Computed values

- orthorhombic HfTaB₄ (space group Immm): GGA-PBEsol E_f -0.91 eV per atom
- rhombohedral AsTeI (space group R3m): HSE06+D3 E_f -0.10 eV per atom
- rhombohedral SmH₂Cl (space group R3̄m): r²SCAN E_f -1.24 eV per atom
- orthorhombic NaZr₂TiN₄ (space group Cmmm): r²SCAN E_f -1.65 eV per atom
- tetragonal BaNiSn₃ (space group I4mm): r²SCAN E_f -0.49 eV per atom
- tetragonal Bi₂Zn₅S₈ (space group P4̄m2): r2SCAN+rVV10 E_f -0.72 eV per atom
- orthorhombic Sr₂PtAgP₂ (space group Pmma): r2SCAN+rVV10 E_f -1.04 eV per atom
- rhombohedral K₂TaNbO₆ (space group R3m): HSE E_f -2.66 eV per atom
- RbAg2CuTe2 (space group C2/m): r2SCAN+rVV10 E_f -0.42 eV per atom
- trigonal In₄Sn (space group P3m1): r2SCAN+rVV10 E_f 0.04 eV per atom
- orthorhombic YRuB₂ (space group Pnma): r2SCAN+rVV10 E_f -0.66 eV per atom
- K2MgCdP2 (space group Ibam): r2SCAN+rVV10 E_f -0.65 eV per atom
- cubic perovskite CsMgCl₃ (space group Pm3̄m): r2SCAN+rVV10 E_f -2.34 eV per atom
- hexagonal V₃MoP₄ (space group P6₃/mmc): r²SCAN E_f -0.87 eV per atom
- orthorhombic SrNiSn₄ (space group Cmcm): GGA-PBE E_f -0.33 eV per atom
- trigonal SrGaSiH (space group P3m1): r2SCAN+rVV10 E_f -0.53 eV per atom